Relaxed structures from a DFT study of the gas-phase protolysis NbH3Cp2 + CH3OH → NbH3(CH3O)Cp + CpH

They can include metastable forms and fragments. Learned potentials proposed many of the starting structures.

A free molecule (6 C, 11 H, 1 Nb and 1 O atoms, singlet), relaxed in ωB97X-D3(BJ):
19
pbc="F F F"
Nb 0.104 -0.405 0.108
C -2.365 -1.582 1.877
H -2.75 -2.479 1.364
H -3.198 -0.875 2.028
H -1.969 -1.879 2.862
O -1.356 -0.985 1.112
C 1.713 1.382 -0.076
H 2.455 1.563 0.698
C 1.889 0.569 -1.229
H 2.786 0.01 -1.484
C 0.692 0.62 -1.994
H 0.517 0.118 -2.942
C -0.231 1.452 -1.305
H -1.248 1.68 -1.624
C 0.401 1.922 -0.118
H -0.048 2.575 0.632
H 1.31 -0.536 1.344
H 1.331 -1.607 -0.064
H -0.032 -1.544 -1.189
